Simulation summary

DFT-LDA run on Si2GeO6 (C222) finished: E_f = -2.60 eV per atom
GGA-PBEsol run on TaSnTe4 (P2/m), sheet, 1 layer (remark: doubtful: it includes the strain energy of another functional's geometry) finished: E_f = -0.17 eV per atom